First-principles data

Task: estimate the r²SCAN shifted to the HSE06 gap result for RbAu(SeO4)2 (C2/m).
Answer: onset of direct absorption at 1 per μm 3.74 eV, calculated onset above band gap 0.55 eV, onset of direct absorption at 10 per μm 3.79 eV, direct absorption at 589 nm 0.00 per μm and efficiency of an ideal solar cell 0.5 μm thick by direct absorption 0.6 %